PBE+U predicts that cubic Pb₁₆Al₁₂Gd (No. 217) has a magnetic moment of 0.26 μB/atom. r²SCAN predicts that orthorhombic FeRu (No. 65) (under an applied pressure of 16 GPa) has a magnetic moment of 1.90 μB/atom. LDA predicts that Heusler SnMnNi₂ (No. 225) (ε_biax = +1.6% in the (111) plane) has a magnetic moment of 0.93 μB/atom. Measurements on unstrained SnMnNi2 (Heusler, Fm-3m) find a saturation moment per atom of 1.01 μB (10 K). PBEsol+U gives SrMn2BiO6 (I4mm) (-3.6% uniaxial strain along [100]) a magnetic moment of 0.70 μB/atom.